Computed values

1. gallium nitride (GaN) (P6_3mc), Ge replacing Ga at an edge-type threading dislocation with an a-type Burgers vector, Burgers vector 1/3⟨11-20⟩, line along [0001], glide plane (1-100), core structure: 5/7 ring, one defect per 10.4 Å of line: DFT-r2SCAN (remark: this method missed its lab check in Si) binding energy to the dislocation (positive if they attract, Fermi level 1.14 eV above the valence band) 0.83 eV, binding energy to the dislocation (positive if they attract, Fermi level 1.99 eV above the valence band) 1.77 eV
2. amorphous Si3N4 with surface densities of 4.3 NH2 and 4.3 NH per nm², reaction N-[C2H6ClSi]* + MoO2Cl2 → N-MoOCl2(O[C2H6ClSi])* at a full inhibitor layer of dichlorodimethylsilane (bound by SiMe2Cl2 + H* → SiC2H6Cl* + HCl; 2.6 per nm²), lateral cell area 1.16 nm², under 10 Pa of gas: transition-state theory on HSE06-D3(BJ)//r2SCAN+rVV10 (remark: not checked against measurements; an unconfirmed saddle; its edge-sharing tetrahedra may be unusually reactive; one patch of a glass that a learned potential made; the slab has a lower form; with estimated vibrations) log10 of the rate constant of the reaction from the adsorbed state in s⁻¹ (400 °C) -5.9
3. amorphous indium gallium oxide with an atomic In:Ga ratio of 3:1, In atom (bonded to 6 O; 2.51 Å from the defect) at interstitial H (charge +1; as a hydroxyl; nearest metals In at 2.5 Å, In at 2.7 Å, In at 2.7 Å, In at 2.9 Å and In at 3.2 Å): HSE06 on r2SCAN geometries (remark: such values missed their lab check, which had only other elements; a learned potential made the glass) quadrupole coupling C_Q of ¹¹⁵In 155 MHz
4. pristine W(110), reaction CHO2* → CHO* + O* at a full inhibitor layer of HCOOH (bound by HCOOH → CHO2* + ½ H2; 7.4 per nm²), 1.48 nm² of surface per supercell: transition-state theory on rev-vdW-DF2//r2SCAN+rVV10 (remark: r2SCAN+rVV10 missed its lab check on layers' densities and losses; a higher saddle may lie on the way; the loss may only thin the layer; the product can fall back, so it assumes a further step that takes 1 s; the products may lie far above their lowest places; with estimated vibrations) log10 of the net rate per site in s⁻¹, ignoring competing reactions (150 °C) -18.1, log10 of the net rate per site in s⁻¹, ignoring competing reactions (250 °C) -14.7, log10 of the net rate per site in s⁻¹, ignoring competing reactions (350 °C) -12.4, log10 of the net rate per site in s⁻¹, ignoring competing reactions (450 °C) -10.8
5. C2* decomposition to 2 C* over cobalt (0001): RPBE//rev-vdW-DF2 activation barrier from the adsorbed reactant 1.64 eV
6. α-cristobalite SiO2(101) with 4.9 single silanols per nm², band of the Si-O stretch of OH bonded to Si (mixed with the bend of OH bonded to Si; motion of the slab's own bonds; 5 modes per cell) at the reacting site before the step O-H* + HfCl4 → O-HfCl3* + HCl, 1.6 nm² cell: r2SCAN+rVV10 mean length of the stretching bonds 1.630 Å, Cartesian force constant between the bond's two atoms (along the bond) 26.3 eV/Å², share of the named motion in the band 50 %
7. OH-covered 4H-SiC (0001) face (one OH per topmost silicon atom), Cl atom (bonded to Al; accepting an H bond from O) of intact adsorbed AlMe2Cl, coverage = 1.02/nm2: PBEsol ΔSCF on r2SCAN+rVV10 geometries (remark: not checked against measurements; an idealized termination) core-level Cl 2p3/2 binding-energy shift (relative to Cl bonded to Al in gaseous AlMe2Cl) -2.10 eV
8. gaseous SOI2, name: diiodooxosulfur: ωB97X-D3(BJ) Hirshfeld charge on the S atom 0.31 e, Hirshfeld charge on the O atom -0.27 e, Hirshfeld charge on each I atom -0.02 e
9. HfZrO4 (Pc), interstitial Ar, an ordered alloy, in the lowest form on its migration path: DFT-HSE06 (remark: depends on the cell's size; a rival form or path lies close; not checked against measurements) relaxation volume (charge 0) 18.9 Å³
10. Mo(PF2)2(PF3)3* fragmentation step giving Mo(PF2)(PF3)3* + PF2* on an Mo(110) slab: harmonic transition-state theory on optB88-vdW//rev-vdW-DF2 (remark: the same calculation in rev-vdW-DF2 missed its lab check on barriers; a bond is so stretched that an adsorbate may be little more than its pieces; the path may not begin at the reactant's pose) log10 of the forward rate constant in s⁻¹ (200 °C) 9.3, log10 of the forward rate constant in s⁻¹ (300 °C) 9.9, log10 of the forward rate constant in s⁻¹ (400 °C) 10.4
11. amorphous indium zinc oxide with an atomic In:Zn ratio of 2:1, In atom (bonded to 5 O; 2.81 Å from the defect) at interstitial H (charge +1; as a hydroxyl; nearest metals In at 2.4 Å, In at 2.7 Å, In at 2.8 Å, In at 2.9 Å and In at 3.3 Å): HSE06 on r2SCAN geometries (remark: such values missed their lab check, which had only other elements; a learned potential made the glass) quadrupole coupling C_Q of ¹¹⁵In 165 MHz
12. B4 Al0.75Sc0.25N with 4.17% cation deficiency and 4.17% nitrogen deficiency in the form of charge-compensating vacancies, no applied stress, one SQS realization with cell contents Al34Sc12N46: DFT-r2SCAN lattice constant a 3.248 Å, lattice constant c 4.956 Å
13. amorphous indium gallium oxide with an atomic In:Ga ratio of 1:1, 11 O atoms (those within 4 Å of the defect) at an O vacancy (charge 0; the missing O was bonded to 2 In and 1 Ga; nearest metals Ga at 1.7 Å, In at 1.9 Å, In at 2.0 Å, Ga at 3.7 Å and In at 3.7 Å): DFT-r2SCAN (remark: not checked against measurements; a learned potential made the glass; the structure isn't a minimum in HSE06) mean initial-state O 1s binding-energy shift (relative to the same atoms without the defect) 0.08 eV
14. amorphous InGaZnO4 (cooled at 3 K/ps), O atom (of a hydroxyl; neighbours Zn at 1.99 Å (which has 5 O), Zn at 2.00 Å (4 O), In at 2.24 Å (7 O); H at 0.984 Å; 0.98 Å from the defect) at interstitial H (charge -1; as a hydroxyl; nearest metals Ga at 2.4 Å, Zn at 2.5 Å, Zn at 2.6 Å, In at 2.7 Å and In at 2.8 Å): DFT-r2SCAN (remark: such values missed their lab check; a learned potential made the glass; metals trap two of the electrons, and in HSE06 such forms are almost never as stable as charge +1; includes a lasting rearrangement of the glass) quadrupole coupling C_Q of ¹⁷O -5.09 MHz, field-gradient asymmetry η 0.43
15. fcc iridium (Fm-3m), N diffusing interstitially, path: the lowest for long-range travel: DFT-PBEsol (remark: this method missed its lab check) lowest principal value of the saddle's elastic dipole less the ground state's orientation average (positive if it expands the crystal) -8.4 eV, middle principal value of the saddle's elastic dipole less the ground state's orientation average (positive if it expands the crystal) 6.0 eV, highest principal value of the saddle's elastic dipole less the ground state's orientation average (positive if it expands the crystal) 6.0 eV
16. HfNiGa (P-62m), r2SCAN structure: r2SCAN + Boltzmann transport with a constant mean free path (remark: not checked against measurements) transverse orbital magnetoresistance Δρ/ρ (averaged over three axes, with field times mean free path at 100 T nm) 0.92 %, transverse orbital magnetoresistance Δρ/ρ (averaged over three axes, with field times mean free path at 1000 T nm) 44 %, longitudinal orbital magnetoresistance Δρ/ρ (averaged over three axes, with field times mean free path at 100 T nm) 0.46 %, longitudinal orbital magnetoresistance Δρ/ρ (averaged over three axes, with field times mean free path at 1000 T nm) 22 %
17. the gas-phase dissociation RuCl2(CO)4⁻ (in loosely held pieces) → RuCl(CO)4⁻ + Cl: ωB97M-V//ωB97X-D3(BJ) (remark: not checked against measurements) dissociation energy at 0 K 2.25 eV
18. an O vacancy with added F near the interface of HfO2/SiO2 on Si0.75Ge0.25(001) strained to Si, 0.1 Å into the amorphous SiO2 from interface 1, the upper (001) face of Si0.75Ge0.25 against SiO2: TASK (remark: one site in one model; shallow levels aren't counted) stable charge with the Fermi level at the VBM of Si0.75Ge0.25 1 e, stable charge with the Fermi level at the CBM of Si0.75Ge0.25 -1 e
19. Si–H bond-breaking reaction of the model silicon cluster Si(SiH3)3-H with water in the aqueous phase, 3 additional explicit water molecules, pure water, associative mechanism: ωB97M-V/SMD//B3LYP-D4 (remark: this method missed its lab check) gas-phase electronic part of the Gibbs energy barrier at 25 °C 147.6 kJ/mol, continuum solvation part of the Gibbs energy barrier at 25 °C -38.0 kJ/mol, zero-point part of the Gibbs energy barrier at 25 °C -9.9 kJ/mol, thermal enthalpy part of the Gibbs energy barrier at 25 °C -1.5 kJ/mol, entropic (-TΔS) part of the Gibbs energy barrier at 25 °C 46.9 kJ/mol
20. GaAl7N8 (Cm), Al-site Mg, ordered compound, not a random alloy, Wyckoff site 2a, 4 × N at d_avg = 1.90 Å: DD-RSH-CAM (remark: this method missed its lab check on levels) zero phonon line (electron capture at charge 0) 4.76 eV, relaxation energy (electron capture at charge 0) 0.87 eV, mean phonon energy (electron capture at charge 0) 74 meV, lower bound on the Huang Rhys factor (electron capture at charge 0) 11.8, classical barrier to nonradiative capture (electron capture at charge 0) 4.32 eV, emission peak if radiative (electron capture at charge 0) 3.88 eV
21. Al substituting for Hf at the 180° domain wall on (100) in ferroelectric orthorhombic (Pca2_1) Hf0.5Zr0.5O2, with the tetragonal pattern reversed and the polar layers in register, cations ordered in planes that alternate along c, charge -1, defect at (0, 0, 0) of the non-polar parent's cell, one defect per 51 Å² of wall, wall moving with oxygen crossing the cation plane: r2SCAN+rVV10 (remark: not checked against measurements; the wall slides freely from some places; uncorrected for its images' field, which can attract the wall) highest overall climb for the wall to pass the defect (easier direction) 0.383 eV, highest overall climb for the wall to pass the defect (harder direction) 0.540 eV
22. Al-terminated C2/m CuAl(001) under a thin melt-quenched TiN layer, layer of 44 atoms per nm², mean of 2 samples, cut with its top layer 0.22 Å above the next (Al) layer, termination variant 1, 146 Å² surface cell, cell with β = 125°: DFT-r2SCAN (remark: a learned potential made the layer; the bare face reconstructs in this cell) mean Al-N bond length between added atoms and the substrate 1.98 Å, mean Al-Ti bond length between added atoms and the substrate 2.88 Å, mean Cu-Ti bond length between added atoms and the substrate 3.28 Å
23. amorphous In-Ga-Zn-O (In:Ga:Zn = 3:2:1), Ga atom (bonded to 4 O; 3.15 Å from the defect) at interstitial H (charge +1; as a hydroxyl; nearest metals Ga at 2.4 Å, Ga at 2.7 Å, In at 2.8 Å, Ga at 3.1 Å and Ga at 3.4 Å): LAK on r2SCAN geometries (remark: such values missed their lab check; a learned potential made the glass) quadrupole coupling C_Q of ⁷¹Ga 12.2 MHz
24. gaseous AlMe(NiPr2), name: (diisopropylamido)(methyl)aluminium: binary-encounter-Bethe (BEB) theory on Hartree-Fock orbitals with an ωB97M-V threshold (remark: not checked against measurements) electron-impact ionization rate coefficient (Maxwellian electrons, kT = 2 eV) 1.2e-15 m³/s, electron-impact ionization rate coefficient (Maxwellian electrons, kT = 3 eV) 6.6e-15 m³/s, electron-impact ionization rate coefficient (Maxwellian electrons, kT = 5 eV) 3.6e-14 m³/s, electron-impact ionization rate coefficient (Maxwellian electrons, kT = 10 eV) 1.7e-13 m³/s
25. gas-phase oxidative addition CoCp(CO) + Si2H6 → Co(SiH3)2Cp(CO): ωB97M-V//ωB97X-D3(BJ) (remark: this method missed its lab check on transition metals' reaction enthalpies) reaction enthalpy at 298 K -110.2 kJ/mol, Gibbs energy of reaction at 100 °C and 1 bar -38.5 kJ/mol, Gibbs energy of reaction at 200 °C and 1 bar -19.1 kJ/mol, Gibbs energy of reaction at 300 °C and 1 bar 0.1 kJ/mol, Gibbs energy of reaction at 400 °C and 1 bar 19.2 kJ/mol
26. amorphous In-Ga-Zn-O (In:Ga:Zn = 4:1:1), O atom (bonded to 3 In and 1 Zn at 2.00 to 2.32 Å), sample 4, generated by quenching, no defect introduced: DFT-r2SCAN (remark: such values missed their lab check; a learned potential made the glass) quadrupole coupling C_Q of ¹⁷O -2.75 MHz, field-gradient asymmetry η 0.47
27. C on the Si sublattice at the Σ5 (310)[001] symmetric tilt GB of CoSi2 with the fluorite structure, one impurity atom per 0.89 nm²: DFT-PBEsol (remark: not checked against measurements; the fracture surfaces are metastable) Rice-Wang change in the work of separation per solute atom (negative if embrittling) (solute at its most stable site on either fracture surface) -0.25 eV
28. orthorhombic (oIII, Pca2_1) HfO2 with 3.12% of its oxygen sites left vacant without charge compensation, supercell of Hf32O62, σij = 0 for all components: DFT (LDA) (remark: not checked against measurements) mean static permittivity (at fixed strain) 21.4, mean optical permittivity 5.58, static permittivity along the long axis a (at fixed strain) 19.5, static permittivity along b (at fixed strain) 23.7, static permittivity along the polar axis c (at fixed strain) 21.1
29. amorphous Al2O3 with 7.2 OH per nm², full inhibitor layer of benzotriazole (bound by benzotriazole + OH* → C6H4N3* + H2O), 1.11 nm² cell, 3.6 molecules per nm²: ωB97M-V//r2SCAN+rVV10 (remark: r2SCAN+rVV10 missed its lab check on layers' densities and losses; one patch of a glass that a learned potential made; the slab has a lower form) mean reaction energy per molecule -0.54 eV, reaction energy of putting back the most weakly held molecule -0.28 eV
30. amorphous In-Zn oxide (In:Zn = 1:1), O atom (bonded to 3 In and 1 Zn at 1.94 to 2.21 Å), defect-free, quenched sample 4: r2SCAN with semicore states (remark: such values missed their lab check; a learned potential made the glass) quadrupole coupling C_Q of ¹⁷O -2.37 MHz
31. aqueous [NbO(O2)(OH)3(H2O)]²⁻, distorted pentagonal bipyramidal, singlet, ligand bound by 2 O; ligand, in any protonation state: peroxide: ωB97M-V/SMD//B3LYP-D4 with no outer waters intrinsic atomic orbital charge on Nb 1.71 e, intrinsic atomic orbital charge on the O2 ligand -1.12 e, mean intrinsic atomic orbital charge per hydroxide ligand -0.60 e, intrinsic atomic orbital charge on the oxo ligand -0.85 e, intrinsic atomic orbital charge on the water ligand 0.07 e, intrinsic atomic orbital charge on the most positive H 0.417 e
32. bare (001) surface of monoclinic HfO2, Cl atom (bonded to Hf of the surface) of reacted MoO2Cl2 (split into ClMoO2 (on Hf and O) and Cl (on Hf)), coverage = 0.95/nm2: HSE06 ΔSCF on r2SCAN+rVV10 geometries (remark: not checked against measurements; the surface is metastable, as it has a lower form; other products may be lower) core-level Cl 2p3/2 binding-energy shift (relative to Cl bonded to Mo in gaseous MoO2Cl2) -3.06 eV